DFT results

| Crystal | Space group | System | Functional | Result |
|---|---|---|---|---|
| Si₅Ge₄Sn | No. 160 | antimony substitutional on germanium (next to 4 Si), 8.33% Sb-doped | r²SCAN | lattice constant a 4.014 Å; unit-cell edge length c 48.99 Å; mean dopant–neighbour distance over the 4 closest atoms 2.606 Å; relative variation of the volume per atom 1.569 % |
| Al | - | silver substitutional, 1 out of 27 | r²SCAN | electronic DOS in a window of about ±0.4 eV centered on the Fermi energy 0.327 states/eV per atom |
| TiTaRu₄Al₂(112̄0) surface | No. 166 | slab thickness = 4.3 Å | PET-OMAD-S (machine-learned potential) | specific surface energy 2.60 J/m^2 |
| CdZnS₂(112̄0) surface | No. 160 | slab thickness = 6.0 Å | HSE06@PBE | calculated band gap 2.97 eV |
| SiS₂ | - | (110) surface slab, approximately 10 Å thick | LDA | E_vac − E_CBM 4.17 eV |
| ScGaN₂ | No. 123 | - | PBE | mean atomic volume 10.8 Å³/atom |
| B8As4BiSb3 | I-4m2 | - | PET-OMat-S (machine-learned potential) | shear sound speed (polycrystalline) 3.806 km/s; Debye temperature from elastic constants 490.6 K |
| InAlNSb(112̄0) surface | No. 156 | slab thickness = 7.9 Å | PBE | ⟨dNN⟩ 2.118 Å; slab thickness d between the centres of the outermost atoms 7.435 Å; smallest interatomic separation 1.804 Å |